compound & space group & system & method & frequency ω at which the normalized cumulative κ$_{L}$ of 100 nm grains reaches 50% [cm-1] & frequency ω at which the normalized cumulative κ$_{L}$ of 100 nm grains reaches 90% [cm-1] \\
\hline
calcium manganese selenide CaMnSe$_{2}$ & R$\bar{3}$m, No. 166 & temperature: 300 K & r2SCAN meta-GGA & 86 & 150 \\
Al$_{2}$SiTe & I$\bar{4}$2d, No. 122 & temperature: 300 K & r2SCAN+rVV10 & 67 & 149 \\
KCs$_{2}$BP$_{2}$ & C2/m, No. 12 & temperature: 300 K & r2SCAN+rVV10 & 26 & 109 \\
Rb2ZnGeSe4 & I-42m & at 300 K & r2SCAN+rVV10 & 48 & 125 \\